Simulation summary

| formula | space group | system | theory | result |
|---|---|---|---|---|
| Ag3BiSe4 | P-43m | - | DFT-LDA | lowest optical phonon at the zone centre (negative if imaginary) 18.51 cm⁻¹ |
| RbSnP | P3m1 | - | PET-OMat-S (machine-learned potential) | lowest optical phonon at the zone centre (negative if imaginary) 66.94 cm⁻¹ |
| KAsF6 | R-3 | on the lattice of KPF6 | r2SCAN meta-GGA | lowest optical phonon at the zone centre (negative if imaginary) 87.77 cm⁻¹; mean electronic relative permittivity 2.028; long-wavelength refractive index (mean over directions) 1.424; birefringence (extraordinary less ordinary index) 0.012 |
| FeSi2 | P42/mnm | on the lattice of FeGe2 | SevenNet-0 (machine-learned potential) | lowest optical phonon at the zone centre (negative if imaginary) -72.08 cm⁻¹ |
| Pd4AuIn intermetallic | C2/m | at 3 GPa | DFT (PBEsol) | lowest optical phonon at the zone centre (negative if imaginary) 102.6 cm⁻¹ |
| Zr3C | Immm | - | HSEsol | lowest optical phonon at the zone centre (negative if imaginary) 155.0 cm⁻¹ |
| Al5C3N | P63mc | - | DFT (PBEsol) | lowest optical phonon at the zone centre (negative if imaginary) 80.52 cm⁻¹; mean electronic relative permittivity 7.266; long-wavelength refractive index (mean over directions) 2.696 |
| Mg2Cd5Te7 (magnesium cadmium telluride) | R3m | - | DFT (PBEsol) | lowest optical phonon at the zone centre (negative if imaginary) 15.68 cm⁻¹ |
| WAl2 intermetallic | Cmcm | at 3 GPa | r2SCAN meta-GGA | lowest optical phonon at the zone centre (negative if imaginary) 132.1 cm⁻¹ |
| Na4Se3S | P3m1 | - | DFT (PBEsol) | lowest optical phonon at the zone centre (negative if imaginary) 43.87 cm⁻¹ |
| Zn2SCl2 | P-3m1 | - | r2SCAN+D3(BJ) | lowest optical phonon at the zone centre (negative if imaginary) 75.59 cm⁻¹ |
| In4PAsSb2 | I-4 | - | PET-MAD-S 1.6 (machine-learned potential) | lowest optical phonon at the zone centre (negative if imaginary) 48.30 cm⁻¹; mean lattice thermal conductivity at 300 K 11.81 W/(m K); lattice thermal conductivity across the c axis at 300 K 12.05 W/(m K); lattice thermal conductivity along the c axis at 300 K 11.33 W/(m K); mean lattice thermal conductivity at 300 K with a single isotope of each element 11.84 W/(m K) |
| Cd2Sn2P3Sb | C2 | - | DFT (PBEsol) | lowest optical phonon at the zone centre (negative if imaginary) 46.79 cm⁻¹ |
| Sc2RuCo3 | R-3m | - | MACE-MPA-0 (machine-learned potential) | lowest optical phonon at the zone centre (negative if imaginary) 97.82 cm⁻¹ |
| RuCuAl2 intermetallic | P63mc | - | DFT (PBEsol) | lowest optical phonon at the zone centre (negative if imaginary) 71.96 cm⁻¹; resistivity from phonons at 300 K (in the basal plane) 21.57 μΩ cm; resistivity from phonons at 300 K (along c) 32.47 μΩ cm; electron-phonon coupling constant λ 0.531; electrons' mean free path at 300 K 5.324 nm |
| Pb2CGe | P63mc | - | DFT-LDA | lowest optical phonon at the zone centre (negative if imaginary) 27.57 cm⁻¹ |